First-principles data

We ran r²SCAN on CeCu2Zn3 (P6/mmm) and found that its reflectance (450 nm) is 44 %, its reflectance (550 nm) is 62 %, its reflectance (633 nm) is 67 % and its reflectance (650 nm) is 67 %.
When MgMnPt2 (I4/mmm) is calculated with r²SCAN, the reflectance (450 nm) is 62 %, the reflectance (550 nm) is 59 %, the reflectance (633 nm) is 61 % and the reflectance (650 nm) is 62 %.